## loss of one H atom from adsorbed CH3CH2C(O)CHCCCH to the Ir(100) surface, leaving CH2CH2C(O)CHCCCH* and H*
optB88-vdW//rev-vdW-DF2 results
remark: not checked against measurements
reaction energy with each species adsorbed separately: -0.32 eV

## reaction H2O* + O* → 2 OH* on Al/Cu-terminated θ-CuAl2(101)
optB88-vdW//rev-vdW-DF2 results
remark: not checked against measurements
reaction energy with each species adsorbed separately: -0.12 eV

## Cl-loss step SiClN(C(CH$_{3}$)(NCH$_{3}$))(CH$_{3}$)* → SiN(C(CH$_{3}$)(NCH$_{3}$))(CH$_{3}$)* + Cl* on the mixed Sc/Si-terminated ScSi(010) slab (axes c < a < b)
RPBE//rev-vdW-DF2 results
remark: not checked against measurements
reaction energy with each species adsorbed separately: -1.37 eV

## β-Si3N4(0001) with 6.0 NH2 and 6.0 NH per nm², reaction N-H* + N-Ga(NH2)2* → (N)2Ga(NH2)* + NH3 (condensation; following N-H* + GaMe3 → N-GaMe2* + CH4 and then N-GaMe2* + NH3 → N-GaMe(NH2)* + CH4 and then N-GaMe(NH2)* + NH3 → N-Ga(NH2)2* + CH4; the grafted Ga is bonded to one N and one NH2 of the surface), 1.50 nm² cell
RPBE//r²SCAN+rVV10 results
remark: not checked against measurements
reaction energy to the separated products: 0.31 eV
reaction energy at the most stable site found, to the separated products: -0.37 eV
reaction energy to the adsorbed products, before desorption: 0.08 eV
desorption energy E$_{des}$ of the gaseous product: 0.23 eV

## a-Zn$_{2}$SiO$_{4}$, reaction Si-O + HCl → Si-Cl + H-O of one molecule with one Si-O bond, at one 1.63 Å bond chosen for a low-energy saddle point, where the Si under attack has 4 O neighbours and the leaving O has 1 Si and 2 Zn, its other bonds lying at 98° and 110° to this one
rev-vdW-DF2 on r²SCAN+rVV10 geometries results
remark: the same calculation in r2SCAN+rVV10 missed its lab check on reaction energies; a learned potential made the glass; other bonds change too; the search is unsure in glasses with a metal; the molecule splits at another bond first
E(product) − E(empty glass) − E(free molecule): 1.60 eV

## CH$_{2}$CH* → CH$_{2}$C* + H* on η2-CuAl(001) (Al/Cu-terminated, axis convention b < c < a)
optB88-vdW//rev-vdW-DF2 results
remark: not checked against measurements
reaction energy with each species adsorbed separately: 0.55 eV

## amorphous SiO2 with 4.1 OH per nm², reaction O-H* + O-Mn(iPr-amd)* → (O)2Mn* + HiPr-amd (later ligand exchange; following O-H* + Mn(iPr-amd)2 → O-Mn(iPr-amd)* + HiPr-amd; the grafted Mn is bonded to one O and one OH of the surface; iPr-amd = N,N'-diisopropylacetamidinato), 1.45 nm² cell
r²SCAN+rVV10 results
remark: not checked against measurements; a second program differs on some of this step's energies; one patch of a glass that a learned potential made
ΔE$_{rxn}$ (separated products): 1.47 eV
reaction energy to the adsorbed products, before desorption: -0.37 eV
E$_{des}$ of the gaseous product: 1.84 eV

## reaction Rh(CO)* → Rh* + CO* on Si-terminated MnP-type RhSi(011) (axes b < a < c) precovered with 2.5 Cl per nm², simulation cell of 1.58 nm² in the surface plane
r²SCAN+rVV10//rev-vdW-DF2 results
remark: this method puts whole depositions too far uphill
reaction energy with each species adsorbed separately: 0.83 eV

## the reaction Ru(acac)2(CO)2* → Ru(CH3C(O)CC(CH3)O)(acac)(CO)2* + H* on Al-terminated RuAl(100), acac: acetylacetonate
rev-vdW-DF2 results
remark: this method puts whole depositions too far uphill; a bond is so stretched that an adsorbate may be little more than its pieces
reaction energy with each species adsorbed separately: -0.32 eV

## otherwise clean Si$_{0.5}$Ge$_{0.5}$(001)(2×1) of an unrelaxed epilayer lattice-locked to silicon, −2.0% biaxial strain, reaction SnH2* → SnH* + H* (decomposition of an adsorbed fragment; the group's H moves to a surface Si atom that is two bonds from its site) bridging the two atoms of one dimer (Si and Si), 2.36 nm² slab cell
rev-vdW-DF2//r²SCAN+rVV10 results
remark: not checked against measurements; one random arrangement of the alloy
net energy change on reaction, ΔE: -0.73 eV

## hydrogen-passivated Ge(100)-2×1 surface with one hydrogen atom on each dimer atom, etch step (*Ge)2(*GeH)GeH + F2(g) → (*Ge)2(*GeH)GeF + HF(g) (F2 replacing H), periodic slab with a lateral area of 1.28 nm²
HSE06-D3(BJ)//r²SCAN+rVV10 with a CCSD(T) cluster correction results
remark: not checked against measurements; the molecule's second half may instead land elsewhere or escape
energy of the adsorbed products relative to the separated reactants: -6.20 eV
desorption energy of the gas-phase product: 0.16 eV

## reaction Ti(CH3)* + H* → Ti* + CH4* on Si/Ti-terminated C54-TiSi2(131) (axes a < b < c)
RPBE//rev-vdW-DF2 results
remark: this method puts whole depositions too far uphill
reaction energy with each species adsorbed separately: -0.02 eV

## a-Al$_{3}$O$_{3}$N, reaction Al-N + H2 → Al-H + H-N of one molecule with one Al-N bond, for one 1.93 Å bond taken because it yields a low product, the attacked Al being bonded to 2 O and 2 N and the leaving N to 4 Al, with angles of 100°, 107° and 107° to that bond
r²SCAN+rVV10 results
remark: this method missed its lab check on reaction energies; a learned potential made the glass; other bonds change too; the search is unsure in glasses with a metal
E(product) − E(empty glass) − E(free molecule): 0.02 eV

## reaction Ni(EtCp)* + H* → Ni* + EtCpH* on Al-terminated NiAl(100), EtCpH: 1-ethylcyclopentadiene
rev-vdW-DF2 results
remark: this method puts whole depositions too far uphill
reaction energy with each species adsorbed separately: 0.19 eV

## surface reaction HCOOH_ads → COOH_ads + H_ads on Mo(110) with 1.7 × 10¹⁴ cm⁻² of preadsorbed (CH$_{3}$)$_{3}$CN, simulation cell of 1.75 nm² in the surface plane
RPBE//rev-vdW-DF2 results
remark: not checked against measurements
reaction energy with each species adsorbed separately: -0.68 eV

## a-GeSe, reaction Ge-Se + H2O → Ge-OH + H-Se of one molecule with one Ge-Se bond, minimum over the sampled bonds of this type
r²SCAN+rVV10 results
remark: this method missed its lab check on reaction energies; a learned potential made the glass
E(product) − E(empty glass) − E(free molecule): -0.11 eV